Calculated properties

Task: estimate the LDA result for an In_Al center (10-fold site) in NiAl₂ intermetallic (space group No. 139) (on 1 of 20 sublattice sites).
Answer: density of states within about 0.4 eV of the Fermi level 0.386 states/eV per atom

Task: estimate the optB88-vdW result for a neutral Biᵢ center in Sn₃SbBi₃ (space group No. 2) (cell size N_atoms = 28).
Answer: density of states within about 0.4 eV of the Fermi level 0.525 states/eV per atom